Ti2CN in Pmm2, biaxial ε∥ = -1.2%, (100) plane by PW91 → density of states within about 0.2 eV of the Fermi level 0.742 states/eV per atom, mean Fermi velocity 2.345 10⁵ m/s
YTiAl2O6 in I-42m by MACE-MPA-0+D3(BJ) (machine-learned potential) → lowest optical phonon at the zone centre (negative if imaginary) -271.5 cm⁻¹
Al3NPSb in Cm by PET-MAD-S 1.6 (machine-learned potential) → volume 18 Å³/atom
Pb2NI in R-3m by r2SCAN → volume 26 Å³/atom